DFT results

formula, symmetry, system, functional, remark, result
"Al0.67Sc0.33N, layered hexagonal, buckling suppressed by constraint, cation-site dopants Ca (2.08%) and Si (2.08%)", -, "stress-free, one quasi-random Al30Sc16SiCaN48 cell", r2SCAN+rVV10, -, volume per cation site 21.99 Å³; c/a ratio 1.243
antipolar orthorhombic (Pbca) HfO2 with Ga on 9.38% of the cation sites and P on 9.38% of the cation sites, -, "stress-free, one quasi-random Hf26Ga3P3O64 cell", LDA, not checked against measurements, shortest edge of the pseudocubic cell 4.910 Å; middle edge of the pseudocubic cell 5.044 Å; longest edge of the pseudocubic cell 5.142 Å
amorphous In-Ga-Zn oxide (In:Ga:Zn = 10:1:1), -, "In atom (bonded to 4 O; to 5 O without the defect; 2.14 Å from the defect) at an O vacancy with one H 2.7 Å away (charge -1; as H on metal; the missing O was bonded to 3 In; the metals nearest to the vacant site are Ga at 1.6 Å, In at 2.1 Å, In at 2.1 Å, In at 2.2 Å and In at 3.9 Å)", r2SCAN, "such values missed their lab check, which had only other elements; a learned potential made the glass; it may ionize in a larger cell; metals trap two of the electrons, and in HSE06 such forms are almost never as stable as charge +1", quadrupole coupling C_Q of ¹¹⁵In 206 MHz; field-gradient asymmetry η 0.83
HfZrO4, Pc, "Al on Zr's site next to W on Hf's site, polar orthorhombic phase, Hf and Zr in alternate (001) planes, charge -1, spin 1, about C1 symmetry, nucleus: Zr with 7 O at 2.04 to 2.28 Å, 3.46 Å from the atom with the most spin", r2SCAN on HSE06 geometries, hardly checked against measurements for such a metal; the isotropic part lacks core polarization; in a test radical the isotropic part was over 25% off the all-electron value, axial ⁹¹Zr hyperfine coupling b (A∥ = a + 2b) -0.31 MHz